Simulation summary

crystal  case  method  remark  segregation energy ΔE_seg from a bulk Al substitutional site (negative if bound) [eV]
Mg at the Σ11 (332)[1-10] symmetric tilt grain boundary in fcc Al  substituting for Al 1.7 Å from the boundary plane, one solute atom per 1.12 nm²  DFT (r2SCAN)  this method missed its lab check  -0.01